First-principles data

gaseous GaHBr2, name: dibromohydridogallium by ωB97M-V//ωB97X-D3(BJ) => Ga 4p share of the extra electron's orbital in the relaxed anion 36 %, Ga 4s share of the extra electron's orbital in the relaxed anion 25 %, Br 4p share of the extra electron's orbital in the relaxed anion 22 %, H 1s share of the extra electron's orbital in the relaxed anion 9 %, share of the extra electron's orbital in the relaxed anion that lies outside the free atoms' occupied shells 7 %, root-mean-square radius of the extra electron's orbital in the relaxed anion 2.1 Å
gaseous GaMe2(NCO), name: (isocyanato)dimethylgallium by ωB97M-V//ωB97X-D3(BJ) => Ga 4p share of the extra electron's orbital in the relaxed anion 47 %, Ga 4s share of the extra electron's orbital in the relaxed anion 20 %, C 2p share of the extra electron's orbital in the relaxed anion 11 %, H 1s share of the extra electron's orbital in the relaxed anion 6 %, share of the extra electron's orbital in the relaxed anion that lies outside the free atoms' occupied shells 10 %, root-mean-square radius of the extra electron's orbital in the relaxed anion 2.2 Å
gaseous Ga(EtCp)Me2, name: (ethylcyclopentadienyl)dimethylgallium by ωB97M-V//ωB97X-D3(BJ) => Ga 4p share of the extra electron's orbital in the relaxed anion 48 %, Ga 4s share of the extra electron's orbital in the relaxed anion 17 %, C 2p share of the extra electron's orbital in the relaxed anion 17 %, H 1s share of the extra electron's orbital in the relaxed anion 6 %, share of the extra electron's orbital in the relaxed anion that lies outside the free atoms' occupied shells 8 %, root-mean-square radius of the extra electron's orbital in the relaxed anion 2.4 Å
gaseous GaMe2(nPr), name: dimethyl(propyl)gallium by ωB97M-V//ωB97X-D3(BJ) (remark: the ion is at best metastable) => Ga 4p share of the extra electron's orbital in the relaxed anion 53 %, Ga 4s share of the extra electron's orbital in the relaxed anion 14 %, H 1s share of the extra electron's orbital in the relaxed anion 9 %, C 2p share of the extra electron's orbital in the relaxed anion 7 %, C 2s share of the extra electron's orbital in the relaxed anion 4 %, share of the extra electron's orbital in the relaxed anion that lies outside the free atoms' occupied shells 13 %
gaseous GaMe2F, name: fluorodimethylgallium by ωB97M-V//ωB97X-D3(BJ) => Ga 4p share of the extra electron's orbital in the relaxed anion 43 %, Ga 4s share of the extra electron's orbital in the relaxed anion 21 %, C 2p share of the extra electron's orbital in the relaxed anion 9 %, H 1s share of the extra electron's orbital in the relaxed anion 6 %, C 2s share of the extra electron's orbital in the relaxed anion 4 %, share of the extra electron's orbital in the relaxed anion that lies outside the free atoms' occupied shells 13 %
gaseous GaH3, name: gallium trihydride by ωB97M-V//ωB97X-D3(BJ) => Ga 4p share of the extra electron's orbital in the relaxed anion 82 %, Ga 4s share of the extra electron's orbital in the relaxed anion 9 %, H 1s share of the extra electron's orbital in the relaxed anion 7 %, root-mean-square radius of the extra electron's orbital in the relaxed anion 2.2 Å
gaseous Ga(NEt2)3, name: tris(diethylamido)gallium by ωB97M-V//ωB97X-D3(BJ) => Ga 4p share of the extra electron's orbital in the relaxed anion 41 %, N 2p share of the extra electron's orbital in the relaxed anion 23 %, Ga 4s share of the extra electron's orbital in the relaxed anion 20 %, H 1s share of the extra electron's orbital in the relaxed anion 5 %, C 2p share of the extra electron's orbital in the relaxed anion 4 %, share of the extra electron's orbital in the relaxed anion that lies outside the free atoms' occupied shells 4 %
gaseous GaMe2Cl, name: chlorodimethylgallium by ωB97M-V//ωB97X-D3(BJ) => Ga 4p share of the extra electron's orbital in the relaxed anion 43 %, Ga 4s share of the extra electron's orbital in the relaxed anion 21 %, C 2p share of the extra electron's orbital in the relaxed anion 10 %, Cl 3p share of the extra electron's orbital in the relaxed anion 6 %, H 1s share of the extra electron's orbital in the relaxed anion 6 %, share of the extra electron's orbital in the relaxed anion that lies outside the free atoms' occupied shells 11 %
gaseous GaHCl, name: chlorohydridogallium by ωB97M-V//ωB97X-D3(BJ) => Ga 4p share of the extra electron's orbital in the relaxed anion 37 %, Ga 4s share of the extra electron's orbital in the relaxed anion 28 %, H 1s share of the extra electron's orbital in the relaxed anion 21 %, Cl 3p share of the extra electron's orbital in the relaxed anion 10 %, root-mean-square radius of the extra electron's orbital in the relaxed anion 2.0 Å
gaseous GaMe2(OMe), name: methoxodimethylgallium by ωB97M-V//ωB97X-D3(BJ) (remark: the ion is at best metastable) => Ga 4p share of the extra electron's orbital in the relaxed anion 45 %, Ga 4s share of the extra electron's orbital in the relaxed anion 18 %, C 2p share of the extra electron's orbital in the relaxed anion 9 %, H 1s share of the extra electron's orbital in the relaxed anion 7 %, O 2p share of the extra electron's orbital in the relaxed anion 5 %, C 2s share of the extra electron's orbital in the relaxed anion 4 %
gaseous Ga(PH3), name: (phosphine)gallium by ωB97M-V//ωB97X-D3(BJ) => Ga 4p share of the extra electron's orbital in the relaxed anion 83 %, H 1s share of the extra electron's orbital in the relaxed anion 8 %, P 3p share of the extra electron's orbital in the relaxed anion 6 %, root-mean-square radius of the extra electron's orbital in the relaxed anion 2.5 Å
gaseous GaMe(iBu), name: isobutyl(methyl)gallium by ωB97M-V//ωB97X-D3(BJ) => Ga 4p share of the extra electron's orbital in the relaxed anion 36 %, Ga 4s share of the extra electron's orbital in the relaxed anion 29 %, C 2p share of the extra electron's orbital in the relaxed anion 17 %, H 1s share of the extra electron's orbital in the relaxed anion 6 %, C 2s share of the extra electron's orbital in the relaxed anion 4 %, share of the extra electron's orbital in the relaxed anion that lies outside the free atoms' occupied shells 7 %
gaseous GaH2, name: gallium dihydride by ωB97M-V//ωB97X-D3(BJ) => Ga 4p share of the extra electron's orbital in the relaxed anion 55 %, Ga 4s share of the extra electron's orbital in the relaxed anion 25 %, H 1s share of the extra electron's orbital in the relaxed anion 18 %, root-mean-square radius of the extra electron's orbital in the relaxed anion 2.0 Å
gaseous GaEt2Cl, name: chlorodiethylgallium by ωB97M-V//ωB97X-D3(BJ) => Ga 4p share of the extra electron's orbital in the relaxed anion 44 %, Ga 4s share of the extra electron's orbital in the relaxed anion 20 %, C 2p share of the extra electron's orbital in the relaxed anion 11 %, Cl 3p share of the extra electron's orbital in the relaxed anion 6 %, H 1s share of the extra electron's orbital in the relaxed anion 6 %, share of the extra electron's orbital in the relaxed anion that lies outside the free atoms' occupied shells 10 %
gaseous GaMeCl2, name: dichloro(methyl)gallium by ωB97M-V//ωB97X-D3(BJ) => Ga 4p share of the extra electron's orbital in the relaxed anion 31 %, Ga 4s share of the extra electron's orbital in the relaxed anion 29 %, Cl 3p share of the extra electron's orbital in the relaxed anion 17 %, C 2p share of the extra electron's orbital in the relaxed anion 9 %, share of the extra electron's orbital in the relaxed anion that lies outside the free atoms' occupied shells 9 %, root-mean-square radius of the extra electron's orbital in the relaxed anion 2.1 Å
gaseous GaHCl2, name: dichlorohydridogallium by ωB97M-V//ωB97X-D3(BJ) => Ga 4p share of the extra electron's orbital in the relaxed anion 38 %, Ga 4s share of the extra electron's orbital in the relaxed anion 26 %, Cl 3p share of the extra electron's orbital in the relaxed anion 18 %, H 1s share of the extra electron's orbital in the relaxed anion 10 %, share of the extra electron's orbital in the relaxed anion that lies outside the free atoms' occupied shells 7 %, root-mean-square radius of the extra electron's orbital in the relaxed anion 2.0 Å